1. Cd<sub>2</sub>RhH (P4/mmm, No. 123): r2SCAN meta-GGA shear modulus 31 GPa, elastic modulus (E) 82 GPa